DFT results

| Formula | Symmetry | Theory | Magnetic moment [μ_B/atom] |
|---|---|---|---|
| CoCu2 | Fm-3m | DFT-PBE | 0.6 |